Calculated properties

a-Ga-Zn-O (cation ratio Ga:Zn = 5:1), O atom (bonded to 3 Ga at 1.88 to 1.95 Å), pristine structure from quench run 4; HSE06 on r2SCAN geometries (remark: such values missed their lab check; a learned potential made the glass); C_Q (e²qQ/h) of ¹⁷O 6.39 MHz
amorphous multicomponent oxide with In, Ga and Zn cations in a mole ratio of 2:3:1, O atom (bonded to 2 In and 2 Ga; 2.79 Å from the defect) at interstitial H (charge +1; as a hydroxyl; nearest metals Ga at 2.5 Å, Zn at 2.6 Å, Zn at 2.8 Å, In at 2.9 Å and In at 2.9 Å); LAK on r2SCAN geometries (remark: such values missed their lab check; a learned potential made the glass; the sign means little, as η is near 1); C_Q (e²qQ/h) of ¹⁷O 2.65 MHz
amorphous multicomponent oxide with In, Ga and Zn cations in a mole ratio of 1:4:1, O atom (bonded to 3 Ga and 1 Zn at 1.85 to 2.20 Å), pristine structure from quench run 5; HSE06 on r2SCAN geometries (remark: such values missed their lab check; a learned potential made the glass); C_Q (e²qQ/h) of ¹⁷O 4.08 MHz
amorphous multicomponent oxide with In, Ga and Zn cations in a mole ratio of 5:1:6, O atom (bonded to 2 In and 2 Zn at 2.02 to 2.30 Å), pristine structure from quench run 5; DFT (r2SCAN) (remark: such values missed their lab check; a learned potential made the glass); C_Q (e²qQ/h) of ¹⁷O -2.59 MHz; asymmetry parameter η of the electric field gradient tensor 0.24